Simulation summary

YSbO4 (space group I41/amd) by PBEsol => V/N 14.5 Å^3/atom
Pb4MgS5 (space group Immm, #71) by r²SCAN => V/N 25.0 Å^3/atom
PbSr4Te4Se (space group Cm, #8) by SevenNet-l3i5 (machine-learned potential) => K0 32 GPa
Pb3MgS3Se (space group R3m, #160) by PBEsol => elastic tensor component C33 95.61 GPa, elastic tensor component C44 45.37 GPa, Poisson's ratio (Hill) 0.288, polycrystalline longitudinal sound velocity 3.820 km/s, transverse acoustic velocity vT in polycrystalline form 2.086 km/s, Debye temperature from elastic wave velocities 239.2 K
AuPtRuV (space group Pmmm, #47) by RPA@PBEsol (remark: doubtful: it includes the strain energy of another functional's geometry) => formation energy -0.14 eV atom⁻¹
ScGd3O (space group Pm-3m, #221) by MACE-MPA-0 (machine-learned potential) (remark: not the ground state) => V/N 23.8 Å^3/atom
GeSi5 (space group I-4m2), -2.4% uniaxial strain along [001] by GFN1-xTB (tight binding) => elastic strain energy 3.340 meV atom⁻¹, applied uniaxial stress (σ > 0 for tension) -1.951 GPa
Sr2LaNbO6 (space group Fm-3m) by r2SCAN+D3(BJ)-ATM => calculated direct gap Eg,dir 3.637 eV